r2SCAN meta-GGA run on trigonal FeTi₃S₆ [P-31c, #163] finished: net magnetic moment μ = 0.00 Bohr magnetons per atom; vs experiment: FeTi3S6 (phase not stated): saturation moment per atom = 0.21 μB (saturation moment, per intercalated metal atom)
r2SCAN meta-GGA run on orthorhombic DyNiZn [Pnma, #62] (remark: 4f moments left out) finished: net magnetic moment μ = 0.00 Bohr magnetons per atom